First-principles data

formula & symmetry & case & functional & remark & result \\
\hline
rhombohedral LaAlO3 & - & antimony incorporated on the aluminum sublattice, charge +2, atom: O with 1 Al at 1.93 Å, 1 Sb at 1.95 Å and 4 La at 2.54 to 3.04 Å, 1.9 Å from the defect & HSE06 ΔSCF on r2SCAN geometries & such values missed their lab check & change in oxygen 1s binding energy from its perfect-crystal value 1.21 eV \\
NH2/NH-terminated β-Si3N4(0001) (6.0 NH2/nm², 6.0 NH/nm²) & - & etch step (*N)GeF3 + HF(g) → *NH + GeF4(g) (HF breaking the last Ge-N back bond; once the site has reacted with 2 HF; Ge in place of the reacting Si atom; the site also has a dative bond to *NH; the site also has a dative bond to *NH2), in-plane cell area of 1.50 nm² & RPBE//r2SCAN+rVV10 & not checked against measurements; the reference surface relaxed to a lower form & energy of adsorption before reaction (negative = favourable) -0.33 eV \\
MgAl2O4 spinel & Fd-3m & interstitial Pd, in the growth that favours it most, with chemical potentials relative to the elements of 0 eV for Pd & r2SCAN with HSE06 band edges & a lower state may be missing; the guest may have taken a host atom's site; an unsure finite-size correction; not checked against measurements & formation energy at the VBM for charge state +4 -2.66 eV \\
gas-phase dissociative electron attachment e⁻ + IrCp(vtms)(CO) → IrCp(CO)⁻ + SiMe3(vinyl) & - & vtms: vinyltrimethylsilane & B2GP-PLYP-D3(BJ)//ωB97X-D3(BJ) & not checked against measurements & 0 K thermochemical threshold energy 1.24 eV \\